First-principles data

GGA-PBEsol run on hydroxylated α-cristobalite SiO₂(101) (single silanols, 4.9 OH/nm²), band of the Si-O stretch of OH bonded to Si (mixed with the motion of the slab's own bonds; the higher in wavenumber of 2 such; one mode per cell) at the reacting site before the step Al-O-H* + HfCl4 → Al-O-HfCl3* + HCl (earlier: AlMe3 monomer binds at O-H and loses Me as CH4, then H2O replaces the grafted group's Me with OH, releasing CH4 (twice)), slab model with a cell area of 1.6 nm² (remark: not checked against measurements) finished: out-of-plane IR intensity per cell = 19 km/mol
ωB97M-V/SMD//B3LYP-D4 run on the first transition state in the aqueous cleavage of the Si-O bond of Si(OH)3-OAl(OH)3⁻ (a cluster model of a silicate of Al) by H3PO4, 3 further explicit waters, etchant at 1 mol/L, associative path; at this point: Si-O forms finished: Si-O Wiberg bond order (forming bond) = 0.26
GGA-PBEsol run on polar orthorhombic (Pca21) HfO2 with Sc on 6.25% of the cation sites and H on 3.12% of the anion sites, stress-free, one quasi-random Hf30Sc2O62H2 cell, uniform polarization reversal with the polar and spacer layers swapping roles (remark: not checked against measurements; another path to the same state is lower) finished: ferroelectric switching energy barrier = 99.9 meV per formula unit
optB88-vdW//rev-vdW-DF2 run on the reaction CH3C* → CH3* + C* on Si/Ti-terminated Ti5Si3(0001) (remark: the same calculation in rev-vdW-DF2 missed its lab check; the program warned about an electronic state; the barrier may be far too high, as the top wasn't joined to the reactant; no saddle, as the path falls straight to the products) finished: proposed-path barrier height above the adsorbed initial state = 0.98 eV
scalar-relativistic MP2 run on neutral Hf atom interacting with a neutral Hg atom in vacuum, head-on impact, CM-frame energies, lowest electronic state obtained (remark: not checked against measurements; lacks spin-orbit coupling, which matters here) finished: distance of closest approach at 1 eV = 2.279 Å, distance of closest approach at 3 eV = 2.087 Å, distance of closest approach at 10 eV = 1.821 Å, distance of closest approach at 30 eV = 1.547 Å, distance of closest approach at 100 eV = 1.254 Å, distance of closest approach at 300 eV = 1.009 Å
PBEsol on r²SCAN geometries run on IrSi (iridium monosilicide) (Pnma), ruthenium diffusion by exchange with a vacancy, at an Ir lattice site with a paired Ir vacancy, cell axes ordered b < a < c (remark: the same calculation in r2SCAN missed its lab check; an upper bound) finished: Q at fixed vacancy concentration = 2.92 eV
ωB97X-D3(BJ) run on the gas-phase ligand exchange TiH2CpCl + SiH4 → TiH3Cp + SiH3Cl finished: d(Ti–H) of the new bond in the first product = 1.71 Å, Mayer bond order of the new Ti-H bond in the first product = 0.95, Hirshfeld stockholder charge on the first product's titanium atom = 0.37 e, length of the newly formed Si–Cl bond in the second product = 2.05 Å, Mayer bond index for the Si-Cl bond formed in the second product = 1.13, Hirshfeld (stockholder) charge on the second product's Si atom = 0.34 e
r²SCAN run on amorphous In-Zn oxide (In:Zn = 1:2), O atom (bonded to 1 In and 3 Zn; to 1 In and 4 Zn without the defect; 3.54 Å from the defect) at an O vacancy holding one H (charge +1; as H on metal; the missing O was bonded to 4 Zn; nearest metals Zn at 1.9 Å, Zn at 1.9 Å, Zn at 2.4 Å, Zn at 3.1 Å and Zn at 3.2 Å) (remark: not checked against measurements; a learned potential made the glass; without the cell's charged background, about 0.2 eV higher per unit of positive charge; with the core hole its sign may differ) finished: O 1s BE shift (initial state only) vs. mean O BE of the defect-free film = 0.07 eV, ΔE_B(O 1s, initial state) with respect to the same site in the defect-free cell = -0.07 eV
RPBE//rev-vdW-DF2 run on dissociation of adsorbed CH₃CH₂OH into adsorbed CH₃CHOH and H on O-precovered Mo(110) (10.7 O atoms per nm²), periodic surface cell of 1.12 square nanometres (remark: the layer rearranges into a lower form than its reference; the layer has a lower arrangement that the search missed) finished: E_TS − E(separately adsorbed products) = 1.18 eV
HSE run on tetragonal SrTiO3 (I4/mcm), Os on Ti's site, charge -1, spin 1/2, about C4h symmetry, nucleus: Os with 6 O at 1.99 to 2.02 Å, part of the defect and with the most spin (remark: transition-metal guests' couplings missed their lab check; much of the isotropic part may be the PAW potential's error; the PAW potential made test molecules' isotropic parts too large; some of the distortion may be the host's own; the orbital term is left out, and may be large; the isotropic part lacks core polarization; in a test radical the isotropic part was over 25% off the all-electron value) finished: ¹⁸⁹Os isotropic hyperfine coupling constant = -368 MHz
RPBE on rescaled r²SCAN geometries run on Ag (Fm-3m), free-standing 1.19 nm thick (111) film, 5 atomic layers, with 6.9 Cl atoms/nm² adsorbed in an ordered layer on the top face (remark: this method missed its lab check on elements' work functions) finished: work function Φ averaged over both faces = 5.09 eV
RPBE//rev-vdW-DF2 run on Al(C₂H₅)₃ adsorbed on Al-terminated Al₃Ta(110) with 17.2 × 10¹⁴ atoms/cm² of predeposited Al, periodic surface cell of 1.4 square nanometres (remark: the same calculation in rev-vdW-DF2 missed its lab check on clean surfaces) finished: surface binding energy of the adsorbate, E_b (negative if bound) = 0.21 eV